Calculated properties

Zn2SeS (No. 115), (2,2) superlattice | r2SCAN+D3(BJ) | hole mass (harmonic mean over directions): 0.365 m_e
potassium copper carbide (KCuC2) (No. 123) | PBEsol+D3 | calculated band gap: 1.64 eV
CuAu-ordered copper indium sulfide | BEEF-vdW | bulk modulus: 60 GPa; vs experiment: CuInS2 (chalcopyrite, I-42d): bulk modulus 71.1 GPa
titanium tantalum niobium carbide (Ti2TaNbC3) (No. 8), (1,1) superlattice | DFT-r2SCAN | density of states within about 0.4 eV of the Fermi level: 0.362 states/eV per atom
cubic calcium metagermanate perovskite (No. 221) | DFT-PBEsol (remark: doubtful) | hole mass (harmonic mean over directions): 0.908 m_e
hafnium zirconium iron selenide (Hf3Zr3FeSe2) (No. 189), (1,1) superlattice | DFT-HSE06 | calculated band gap: 0.00 eV
intermetallic CaCuAuSn2 (No. 10), (1,1) superlattice | HSE12s | density of states within about 0.4 eV of the Fermi level: 0.319 states/eV per atom
gallium phosphate (No. 82) | HSE06+BSE | binding energy of the lowest direct exciton: 1.476 eV | reflectance at 589 nm: 5.852 % | refractive index at 589 nm: 1.638; vs experiment: GaPO4 (cristobalite type): refractive index 1.56 (at 589 nm)